| Crystal | Symmetry | System | experimental value | Method | Result |
|---|---|---|---|---|---|
| CdAl2S4 | P21 | - | CdAl2S4 (thiogallate, I-4): density = 3.06 g/cm³ | DFT-r2SCAN | density 3.06 g/cm³; energy above competing phases 51 meV/atom; cohesive energy 3.98 eV/atom |
| NiZr2S4 | No. 6 | - | - | DFT-r2SCAN | net moment 0.00 μB/atom |
| GaSe (Cd doping 10^18.3/cm³, O doping 10^20.3/cm³, growth temp. 900°C, anion share 1) | - | - | - | Our DFT code (r2SCAN) | log10 of the holes per cm³ 17.70; acceptor level 0.124 eV; log10 of the solubility per cm³ 18.03; supersaturation 0.257 eV |
| PdCu3 | No. 225 | - | - | DFT-PBE | calculated band gap 0.00 eV |
| AcO | Fm-3m | - | - | DFT-PBE | density 10.35 g/cm³; energy above competing phases 201 meV/atom; cohesive energy 5.96 eV/atom; states at Fermi level 0.52 per eV per atom |
| YSbI | No. 12 | - | - | r2SCAN+rVV10 | barrier to sliding 1.16 meV/Å²; barrier to sliding, at the harder gap if there are two 1.16 meV/Å² |
| CaPtBi | No. 216 | (331) surface | - | r2SCAN+rVV10 | surface energy 0.94 J/m2 |
| NaPt3O4 | No. 223 | (211) surface | - | r2SCAN+rVV10 | surface energy 1.94 J/m2 |
| RbIr2As2 | I4/mmm | (001) surface, another cut | - | DFT-r2SCAN | surface energy 0.51 J/m2 |
| α-lead monoxide | No. 129 | (001) surface | - | HSE06, with the vacuum from r2SCAN+rVV10 | ionisation energy by HSE06 4.45 eV; electron affinity by HSE06 at the most stable face 2.69 eV |
| Pb7HgI16 | No. 12 | - | - | rev-vdW-DF2 | energy of formation -0.58 eV/atom |
| GaP doped with carbon to 10^17 atoms/cm³ and grown at a temperature of 900 °C (anion share 0) | - | - | - | VASP (PBEsol with hybrid band edges) | log10 of the holes per cm³ 16.98; acceptor level 0.0392 eV; log10 of the compensating charge per cm³ 12.58; supersaturation 0.393 eV |
| AcSBr | No. 29 | - | - | DFT-HSE06 | calculated least direct gap 4.17 eV |
| Li2PdO2 | No. 71 | - | - | DFT-r2SCAN | calculated band gap 1.60 eV |
| HfPtAl | No. 189 | - | - | DFT-r2SCAN | volume 17.4 Å³/atom |
| LaY | No. 187 | - | - | DFT-PBE | volume 35.1 Å³/atom |